First-principles data

DD-PBE0 on HSE06 geometries predicts that Si on Hf's site next to interstitial Cu in monoclinic HfO2 (P21/c) (charge 0, spin 1/2, about C1 symmetry, nucleus: Hf with 7 O at 2.04 to 2.24 Å, 5.13 Å from the atom with the most spin) (remark: hardly checked against measurements for such a metal; the isotropic part lacks core polarization) has an isotropic hyperfine coupling constant of ¹⁷⁷Hf of 7.14 MHz and a ¹⁷⁷Hf dipolar HFC A$_{dip}$ (A∥ = A$_{iso}$ + 2A_dip) of 0.58 MHz.